DFT results

formula, system, functional, remark, result
amorphous oxide of In and Ga in the atomic ratio 3:1, "In atom (neighbours O at 2.07, 2.10, 2.13, 2.17, 2.19 and 2.37 Å; nearest metal Ga at 3.09 Å; 5.01 Å from the defect) at an O vacancy (charge +1; the missing O was bonded to 3 In and 1 Ga; nearest metals In at 2.1 Å, In at 2.1 Å, Ga at 2.4 Å, In at 2.6 Å and In at 3.6 Å)", HSE06 on r2SCAN geometries, a learned potential made the glass; it may ionize in a larger cell; this form is never the stable one in HSE06, net s spin on the atom (in its PAW sphere) 0.004 electrons; net p spin on the atom (in its PAW sphere) 0.003 electrons; net d spin on the atom (in its PAW sphere) 0.001 electrons
amorphous InGaZnO_x (In/Ga/Zn molar ratio 1/2/1), "In atom (neighbours O at 2.05, 2.09, 2.17, 2.17 and 2.28 Å; nearest metal In at 2.92 Å; 2.22 Å from the defect) at an O vacancy (charge +1; the missing O was bonded to 3 In; nearest metals In at 2.0 Å, In at 2.2 Å, In at 2.8 Å, Ga at 3.3 Å and Ga at 3.9 Å)", DFT (r2SCAN), a learned potential made the glass; this form is never the stable one in HSE06, net s spin on the atom (in its PAW sphere) 0.035 electrons; net p spin on the atom (in its PAW sphere) 0.039 electrons; net d spin on the atom (in its PAW sphere) 0.012 electrons
amorphous oxide of In and Zn in the atomic ratio 1:3, "In atom (neighbours O at 2.19, 2.19, 2.20, 2.21, 2.29 and 2.30 Å; nearest metal Zn at 2.85 Å; 3.41 Å from the defect) at interstitial H (charge 0; as H on metal; nearest metals Zn at 1.9 Å, Zn at 2.2 Å, Zn at 2.7 Å, Zn at 2.7 Å and Zn at 2.9 Å)", DFT (r2SCAN), a learned potential made the glass; this form is never the stable one in HSE06, net s spin on the atom (in its PAW sphere) -0.002 electrons; net p spin on the atom (in its PAW sphere) -0.001 electrons; net d spin on the atom (in its PAW sphere) 0.000 electrons
amorphous InGaZnO4, "In atom (neighbours O at 2.02, 2.08, 2.13, 2.25 and 2.30 Å; nearest metal Zn at 2.98 Å; 5.04 Å from the defect) at an O vacancy (charge +1; the missing O was bonded to 1 In, 1 Ga and 1 Zn; nearest metals Ga at 1.9 Å, Zn at 2.3 Å, In at 2.5 Å, Zn at 3.2 Å and In at 3.4 Å)", DFT (r2SCAN), a learned potential made the glass; it may ionize in a larger cell; this form is never the stable one in HSE06, net s spin on the atom (in its PAW sphere) 0.009 electrons; net p spin on the atom (in its PAW sphere) 0.004 electrons; net d spin on the atom (in its PAW sphere) 0.001 electrons
amorphous In-Ga-Zn oxide (In:Ga:Zn = 3:2:1), "In atom (neighbours O at 2.10, 2.11, 2.13, 2.19, 2.25 and 2.29 Å; nearest metal Ga at 3.07 Å; 4.93 Å from the defect) at an O vacancy (charge +1; the missing O was bonded to 1 In, 1 Ga and 1 Zn; nearest metals Ga at 1.9 Å, Zn at 2.5 Å, In at 2.6 Å, In at 3.1 Å and Ga at 3.4 Å)", LAK on r2SCAN geometries, a learned potential made the glass; it may ionize in a larger cell; this form is never the stable one in HSE06, net s spin on the atom (in its PAW sphere) 0.002 electrons; net p spin on the atom (in its PAW sphere) 0.001 electrons; net d spin on the atom (in its PAW sphere) 0.000 electrons
amorphous oxide of In and Zn in the atomic ratio 1:5, "O atom (neighbours Zn at 1.82 Å (which has 3 O), Zn at 1.96 Å (4 O), Zn at 1.99 Å (5 O); 2.85 Å from the defect) with the most spin in its sphere at an O vacancy (charge +1; the missing O was bonded to 1 In and 4 Zn; nearest metals Zn at 2.0 Å, Zn at 2.0 Å, Zn at 2.0 Å, In at 2.5 Å and Zn at 2.7 Å)", HSE06 on r2SCAN geometries, a learned potential made the glass; it may ionize in a larger cell; this form is never the stable one in HSE06, net s spin on the atom (in its PAW sphere) 0.006 electrons; net p spin on the atom (in its PAW sphere) 0.088 electrons
amorphous-phase In2O3, "In atom (neighbours O at 2.11, 2.13, 2.14, 2.14 and 2.25 Å; nearest metal In at 3.18 Å; 2.17 Å from the defect) at an O vacancy (charge +1; the missing O was bonded to 4 In; nearest metals In at 1.9 Å, In at 2.2 Å, In at 2.2 Å, In at 2.7 Å and In at 4.0 Å)", LAK on r2SCAN geometries, a learned potential made the glass; it may ionize in a larger cell; this form is never the stable one in HSE06, net s spin on the atom (in its PAW sphere) 0.004 electrons; net p spin on the atom (in its PAW sphere) 0.003 electrons; net d spin on the atom (in its PAW sphere) 0.004 electrons
amorphous In-Ga-Zn oxide (In:Ga:Zn = 5:1:6), "O atom (neighbours Ga at 1.87 Å (which has 3 O), Zn at 2.00 Å (4 O), In at 2.22 Å (6 O); 2.89 Å from the defect) at an O vacancy (charge +1; the missing O was bonded to 1 In, 1 Ga and 1 Zn; nearest metals Ga at 1.8 Å, Zn at 2.1 Å, In at 2.4 Å, Zn at 3.3 Å and Zn at 3.8 Å)", HSE06 on r2SCAN geometries, a learned potential made the glass; it may ionize in a larger cell; this form is never the stable one in HSE06, net s spin on the atom (in its PAW sphere) 0.008 electrons; net p spin on the atom (in its PAW sphere) 0.051 electrons
amorphous In-Ga-Zn oxide (In:Ga:Zn = 2:1:3), "In atom (neighbours O at 2.06, 2.10, 2.15, 2.18 and 2.21 Å; nearest metal Zn at 3.07 Å; 4.63 Å from the defect) at an O vacancy holding one H (charge 0; as H on metal; the missing O was bonded to 2 In and 2 Zn; nearest metals Zn at 1.9 Å, In at 2.0 Å, Zn at 2.0 Å, In at 2.5 Å and In at 3.5 Å)", DFT (r2SCAN), a learned potential made the glass; it may ionize in a larger cell; this form is never the stable one in HSE06, net s spin on the atom (in its PAW sphere) 0.003 electrons; net p spin on the atom (in its PAW sphere) 0.000 electrons; net d spin on the atom (in its PAW sphere) 0.000 electrons
amorphous InGaZnO_x (In/Ga/Zn molar ratio 3/1/1), "In atom (neighbours O at 2.07, 2.07, 2.11, 2.16 and 2.23 Å; nearest metal In at 3.21 Å; 4.39 Å from the defect) at an O vacancy holding one H (charge 0; as H on metal; the missing O was bonded to 3 In and 1 Ga; nearest metals Ga at 1.6 Å, In at 2.3 Å, In at 2.5 Å, In at 3.6 Å and Ga at 3.8 Å)", LAK on r2SCAN geometries, a learned potential made the glass; it may ionize in a larger cell; this form is never the stable one in HSE06, net s spin on the atom (in its PAW sphere) 0.004 electrons; net p spin on the atom (in its PAW sphere) 0.001 electrons; net d spin on the atom (in its PAW sphere) 0.001 electrons
amorphous InGaZnO_x (In/Ga/Zn molar ratio 10/1/1), "In atom (neighbours O at 2.06, 2.12, 2.17, 2.20, 2.35 and 2.43 Å; nearest metal In at 3.25 Å; 5.93 Å from the defect) at an O vacancy holding one H (charge 0; as H on metal; the missing O was bonded to 4 In; nearest metals In at 1.9 Å, In at 2.3 Å, Zn at 2.6 Å, In at 2.8 Å and In at 2.9 Å)", DFT (r2SCAN), a learned potential made the glass; it may ionize in a larger cell; this form is never the stable one in HSE06, net s spin on the atom (in its PAW sphere) 0.004 electrons; net p spin on the atom (in its PAW sphere) 0.002 electrons; net d spin on the atom (in its PAW sphere) 0.001 electrons
amorphous oxide of In and Ga in the atomic ratio 1:1, "In atom (neighbours O at 2.08, 2.16, 2.21, 2.21, 2.26 and 2.32 Å; nearest metal Ga at 3.14 Å; 4.16 Å from the defect) at an O vacancy (charge +1; the missing O was bonded to 2 In and 1 Ga; nearest metals In at 2.1 Å, In at 2.3 Å, Ga at 3.3 Å, In at 3.4 Å and In at 3.6 Å)", HSE06 on r2SCAN geometries, a learned potential made the glass; it may ionize in a larger cell; this form is never the stable one in HSE06, net s spin on the atom (in its PAW sphere) 0.006 electrons; net p spin on the atom (in its PAW sphere) 0.001 electrons; net d spin on the atom (in its PAW sphere) 0.000 electrons
amorphous InGaZnO_x (In/Ga/Zn molar ratio 3/1/2), "O atom (neighbours In at 2.11 Å (which has 4 O), In at 2.19 Å (6 O), In at 2.22 Å (6 O), In at 2.35 Å (6 O); 2.61 Å from the defect) at an O vacancy (charge +1; the missing O was bonded to 2 In and 1 Ga; nearest metals Ga at 1.7 Å, In at 2.2 Å, In at 2.4 Å, Ga at 3.2 Å and Zn at 3.4 Å)", HSE06 on r2SCAN geometries, a learned potential made the glass; it may ionize in a larger cell; this form is never the stable one in HSE06, net s spin on the atom (in its PAW sphere) 0.010 electrons; net p spin on the atom (in its PAW sphere) 0.086 electrons
amorphous InGaZnO_x (In/Ga/Zn molar ratio 2/1/1), "O atom (neighbours Zn at 2.07 Å (which has 4 O), In at 2.10 Å (5 O), In at 2.11 Å (5 O), In at 2.40 Å (6 O); 3.09 Å from the defect) at an O vacancy (charge +1; the missing O was bonded to 3 In and 1 Zn; nearest metals In at 2.1 Å, Zn at 2.2 Å, In at 2.2 Å, In at 2.6 Å and Ga at 3.3 Å)", LAK on r2SCAN geometries, a learned potential made the glass; it may ionize in a larger cell; this form is never the stable one in HSE06, net s spin on the atom (in its PAW sphere) 0.006 electrons; net p spin on the atom (in its PAW sphere) 0.043 electrons
amorphous InGaZnO_x (In/Ga/Zn molar ratio 1/3/6), "In atom (neighbours O at 2.03, 2.11, 2.14, 2.19 and 2.41 Å; nearest metal Ga at 3.18 Å; 4.86 Å from the defect) at an O vacancy (charge +1; the missing O was bonded to 2 Ga and 2 Zn; nearest metals Ga at 1.8 Å, Zn at 2.2 Å, Zn at 2.4 Å, Ga at 3.0 Å and Zn at 3.1 Å)", DFT (r2SCAN), a learned potential made the glass; it may ionize in a larger cell; this form is never the stable one in HSE06, net s spin on the atom (in its PAW sphere) 0.006 electrons; net p spin on the atom (in its PAW sphere) 0.002 electrons; net d spin on the atom (in its PAW sphere) 0.000 electrons
amorphous InGaZnO_x (In/Ga/Zn molar ratio 1/1/2), "In atom (neighbours O at 2.03, 2.13, 2.22, 2.23, 2.28 and 2.31 Å; nearest metal Zn at 3.14 Å; 4.95 Å from the defect) at an O vacancy holding one H (charge 0; as H on metal; the missing O was bonded to 3 In and 1 Zn; nearest metals Zn at 1.9 Å, In at 2.2 Å, In at 2.8 Å, In at 3.4 Å and Zn at 3.8 Å)", HSE06 on r2SCAN geometries, a learned potential made the glass; this form is never the stable one in HSE06, net s spin on the atom (in its PAW sphere) 0.002 electrons; net p spin on the atom (in its PAW sphere) 0.001 electrons; net d spin on the atom (in its PAW sphere) 0.000 electrons
amorphous In-Ga oxide (In:Ga = 1:5), "O atom (neighbours Ga at 1.88 Å (which has 3 O), Ga at 1.89 Å (4 O), In at 2.19 Å (5 O); 2.31 Å from the defect) at an O vacancy holding one H (charge 0; as H on metal; the missing O was bonded to 1 In and 3 Ga; nearest metals Ga at 1.9 Å, Ga at 2.1 Å, In at 2.3 Å, Ga at 2.3 Å and In at 3.5 Å)", HSE06 on r2SCAN geometries, a learned potential made the glass; it may ionize in a larger cell; this form is never the stable one in HSE06, net s spin on the atom (in its PAW sphere) 0.008 electrons; net p spin on the atom (in its PAW sphere) 0.039 electrons
amorphous In-Ga-Zn oxide (In:Ga:Zn = 4:1:1), "In atom (neighbours O at 2.07, 2.11, 2.16, 2.20 and 2.46 Å; nearest metal In at 3.05 Å; 2.33 Å from the defect) at an O vacancy (charge +1; the missing O was bonded to 4 In; nearest metals In at 2.2 Å, In at 2.3 Å, In at 2.5 Å, In at 2.7 Å and Ga at 3.3 Å)", DFT (r2SCAN), a learned potential made the glass; it may ionize in a larger cell; this form is never the stable one in HSE06, net s spin on the atom (in its PAW sphere) 0.042 electrons; net p spin on the atom (in its PAW sphere) 0.027 electrons; net d spin on the atom (in its PAW sphere) 0.007 electrons
amorphous oxide of Ga and Zn in the atomic ratio 1:5, "Zn atom (neighbours O at 1.92, 1.96, 1.99 and 2.10 Å; nearest metal Zn at 2.79 Å; 4.49 Å from the defect) at an O vacancy (charge +1; the missing O was bonded to 1 Ga and 3 Zn; nearest metals Ga at 1.5 Å, Zn at 1.9 Å, Zn at 2.2 Å, Zn at 2.3 Å and Zn at 3.4 Å)", DFT (r2SCAN), a learned potential made the glass; this form is never the stable one in HSE06, net s spin on the atom (in its PAW sphere) 0.002 electrons; net p spin on the atom (in its PAW sphere) 0.003 electrons; net d spin on the atom (in its PAW sphere) 0.004 electrons
amorphous oxide of In and Zn in the atomic ratio 5:1, "In atom (neighbours O at 2.03, 2.09, 2.13, 2.16 and 2.23 Å; H at 2.03 Å; nearest metal In at 3.17 Å; 2.03 Å from the defect) at interstitial H (charge 0; as H on metal; nearest metals In at 2.0 Å, In at 2.1 Å, Zn at 3.1 Å, In at 3.2 Å and In at 3.5 Å)", HSE06 on r2SCAN geometries, a learned potential made the glass; the structure isn't a minimum in HSE06; this form is never the stable one in HSE06, net s spin on the atom (in its PAW sphere) -0.013 electrons; net p spin on the atom (in its PAW sphere) -0.005 electrons; net d spin on the atom (in its PAW sphere) 0.021 electrons
amorphous oxide of Ga and Zn in the atomic ratio 1:1, "O atom (neighbours Ga at 1.83 Å (which has 4 O), Ga at 1.87 Å (3 O), Zn at 2.04 Å (4 O); 3.02 Å from the defect) at an O vacancy (charge +1; the missing O was bonded to 3 Ga; nearest metals Ga at 1.9 Å, Ga at 2.3 Å, Zn at 2.8 Å, Ga at 3.0 Å and Zn at 3.4 Å)", HSE06 on r2SCAN geometries, a learned potential made the glass; this form is never the stable one in HSE06, net s spin on the atom (in its PAW sphere) 0.010 electrons; net p spin on the atom (in its PAW sphere) 0.048 electrons
amorphous InGaZnO_x (In/Ga/Zn molar ratio 5/1/3), "In atom (neighbours O at 2.14, 2.18, 2.27, 2.28, 2.31 and 2.33 Å; nearest metal In at 3.15 Å; 4.12 Å from the defect) at an O vacancy (charge +1; the missing O was bonded to 4 In; nearest metals In at 2.0 Å, In at 2.0 Å, In at 2.3 Å, In at 3.6 Å and In at 3.7 Å)", DFT (r2SCAN), a learned potential made the glass; it may ionize in a larger cell; this form is never the stable one in HSE06, net s spin on the atom (in its PAW sphere) 0.004 electrons; net p spin on the atom (in its PAW sphere) 0.000 electrons; net d spin on the atom (in its PAW sphere) 0.001 electrons
amorphous In-Ga oxide (In:Ga = 2:1), "O atom (neighbours Ga at 2.02 Å (which has 5 O), In at 2.07 Å (4 O), In at 2.11 Å (5 O); 2.94 Å from the defect) at an O vacancy (charge +1; the missing O was bonded to 4 In; nearest metals In at 2.1 Å, In at 2.2 Å, In at 2.4 Å, In at 2.5 Å and Ga at 3.4 Å)", HSE06 on r2SCAN geometries, a learned potential made the glass; it may ionize in a larger cell; this form is never the stable one in HSE06, net s spin on the atom (in its PAW sphere) 0.007 electrons; net p spin on the atom (in its PAW sphere) 0.061 electrons
amorphous In-Ga-Zn oxide (In:Ga:Zn = 2:1:2), "In atom (neighbours O at 2.08, 2.09, 2.12, 2.24 and 2.29 Å; nearest metal Zn at 3.15 Å; 4.44 Å from the defect) at an O vacancy (charge +1; the missing O was bonded to 3 In and 1 Ga; nearest metals Ga at 1.8 Å, In at 2.4 Å, In at 2.4 Å, In at 2.5 Å and Ga at 3.6 Å)", HSE06 on r2SCAN geometries, a learned potential made the glass; this form is never the stable one in HSE06, net s spin on the atom (in its PAW sphere) 0.003 electrons; net p spin on the atom (in its PAW sphere) 0.000 electrons; net d spin on the atom (in its PAW sphere) 0.000 electrons
amorphous InGaZnO_x (In/Ga/Zn molar ratio 1/3/2), "Zn atom (neighbours O at 1.88, 2.02, 2.09 and 2.09 Å; H at 1.77 Å; nearest metal Ga at 2.88 Å; 1.77 Å from the defect) at interstitial H (charge 0; as H on metal; nearest metals Zn at 1.8 Å, Ga at 2.4 Å, Ga at 2.6 Å, Ga at 3.1 Å and Ga at 3.3 Å)", DFT (r2SCAN), a learned potential made the glass; this form is never the stable one in HSE06, net s spin on the atom (in its PAW sphere) -0.011 electrons; net p spin on the atom (in its PAW sphere) 0.012 electrons; net d spin on the atom (in its PAW sphere) 0.073 electrons
amorphous oxide of Ga and Zn in the atomic ratio 5:1, "Ga atom (neighbours O at 1.83, 1.86, 1.87 and 1.90 Å; nearest metal Ga at 2.97 Å; 4.62 Å from the defect) at an O vacancy holding one H (charge 0; as H on metal; the missing O was bonded to 3 Ga; nearest metals Ga at 1.7 Å, Ga at 1.8 Å, Ga at 2.0 Å, Ga at 3.2 Å and Ga at 3.5 Å)", LAK on r2SCAN geometries, a learned potential made the glass; this form is never the stable one in HSE06, net s spin on the atom (in its PAW sphere) 0.006 electrons; net p spin on the atom (in its PAW sphere) 0.005 electrons; net d spin on the atom (in its PAW sphere) 0.001 electrons
amorphous oxide of In and Ga in the atomic ratio 1:2, "Ga atom (neighbours O at 1.82, 1.83 and 1.84 Å; nearest metal Ga at 2.99 Å; 1.98 Å from the defect) with the most spin in its sphere at an O vacancy (charge +1; the missing O was bonded to 3 Ga; nearest metals Ga at 2.0 Å, Ga at 2.1 Å, Ga at 2.4 Å, Ga at 2.8 Å and Ga at 3.3 Å)", LAK on r2SCAN geometries, a learned potential made the glass; this form is never the stable one in HSE06, net s spin on the atom (in its PAW sphere) 0.079 electrons; net p spin on the atom (in its PAW sphere) 0.084 electrons; net d spin on the atom (in its PAW sphere) 0.010 electrons
amorphous InGaZnO_x (In/Ga/Zn molar ratio 2/3/1), "In atom (neighbours O at 2.09, 2.11, 2.13 and 2.36 Å; nearest metal Ga at 3.09 Å; 1.88 Å from the defect) at an O vacancy (charge +1; the missing O was bonded to 1 In and 2 Ga; nearest metals Ga at 1.8 Å, In at 1.9 Å, Ga at 2.8 Å, Ga at 3.2 Å and Ga at 3.6 Å)", LAK on r2SCAN geometries, a learned potential made the glass; this form is never the stable one in HSE06, net s spin on the atom (in its PAW sphere) 0.068 electrons; net p spin on the atom (in its PAW sphere) 0.063 electrons; net d spin on the atom (in its PAW sphere) 0.005 electrons
amorphous oxide of In and Zn in the atomic ratio 1:2, "H atom (neighbours Zn at 1.64 Å (which has 3 O), Zn at 1.73 Å (3 O); nearest O at 2.58 and 2.68 Å) at an O vacancy holding one H (charge 0; as H on metal; the missing O was bonded to 1 In and 3 Zn; nearest metals In at 1.9 Å, Zn at 1.9 Å, In at 2.4 Å, In at 2.6 Å and Zn at 3.2 Å)", LAK on r2SCAN geometries, a learned potential made the glass; it may ionize in a larger cell; this form is never the stable one in HSE06, net s spin on the atom (in its PAW sphere) 0.002 electrons
amorphous-phase Ga2O3, "Ga atom (neighbours O at 1.92, 1.92, 1.97 and 1.99 Å; nearest metal Ga at 2.95 Å; 1.7 Å from the defect) with the most spin in its sphere at an O vacancy (charge +1; the missing O was bonded to 3 Ga; nearest metals Ga at 1.7 Å, Ga at 1.9 Å, Ga at 2.0 Å, Ga at 3.1 Å and Ga at 3.4 Å)", DFT (r2SCAN), a learned potential made the glass; this form is never the stable one in HSE06, net s spin on the atom (in its PAW sphere) 0.101 electrons; net p spin on the atom (in its PAW sphere) 0.075 electrons; net d spin on the atom (in its PAW sphere) 0.010 electrons